DFT results

Calculations on a neutral Th vacancy (20-fold site) in Ni17Th2 in P6_3/mmc (Th-rich limit, 38-atom supercell) with PET-OMat-S (machine-learned potential) yield an E_f of 5.79 eV.
Calculations on a neutral N vacancy (next to 3 Ta and 3 W) in N3TaW2 in P-6m2 (24-atom cell, μi = μi(pure element)) with WC (remark: doubtful: it includes the strain energy of another functional's geometry) yield an E_f of 2.49 eV.
Calculations on a neutral H interstitial in W2S3Se in P3m1 (24-atom cell, from the pure elements) with rev-vdW-DF2 yield an E_f of 1.68 eV.
With PET-OMAD-S (machine-learned potential), we obtain for a neutral O vacancy in CuO in P4_2/mmc (Cu-rich limit, 32-atom supercell) an E_f of 0.68 eV.